| Formula | System | Functional | Remark | Result |
|---|---|---|---|---|
| H interstitial in 3:1:2 (In:W:Zn) amorphous In-W-Zn oxide | sample #2, 155 atoms | r2SCAN + transition-state theory | a learned potential made the glass; not checked against measurements | H/D diffusivity ratio, D_H/D_D, at 100 °C 1.5; H/D diffusivity ratio, D_H/D_D, at 200 °C 1.5; H/D diffusivity ratio, D_H/D_D, at 300 °C 1.5; H/D diffusivity ratio, D_H/D_D, at 400 °C 1.5 |
| a-In-Ga-O (In:Ga = 1:1) containing an H_i defect | sample #2, 180 atoms | r2SCAN + transition-state theory | a learned potential made the glass; not checked against measurements | H/D diffusivity ratio, D_H/D_D, at 100 °C 1.4 |
| H interstitial in 1:2:1 (In:Ga:Zn) amorphous In-Ga-Zn oxide | sample #2, 171 atoms | r2SCAN + transition-state theory | a learned potential made the glass; not checked against measurements | H/D diffusivity ratio, D_H/D_D, at 100 °C 1.9; H/D diffusivity ratio, D_H/D_D, at 200 °C 1.8 |
| a-In-Mg-O (In:Mg = 5:1) containing an H_i defect | sample #3, 145 atoms | r2SCAN + transition-state theory | a learned potential made the glass; not checked against measurements | H/D diffusivity ratio, D_H/D_D, at 100 °C 1.4; H/D diffusivity ratio, D_H/D_D, at 200 °C 1.4; H/D diffusivity ratio, D_H/D_D, at 300 °C 1.4; H/D diffusivity ratio, D_H/D_D, at 400 °C 1.4 |
| a-Ga-Zn-O (Ga:Zn = 5:1) containing an H_i defect | sample #4, 174 atoms | r2SCAN + transition-state theory | a learned potential made the glass; not checked against measurements | H/D diffusivity ratio, D_H/D_D, at 100 °C 1.7; H/D diffusivity ratio, D_H/D_D, at 200 °C 1.6; H/D diffusivity ratio, D_H/D_D, at 300 °C 1.5 |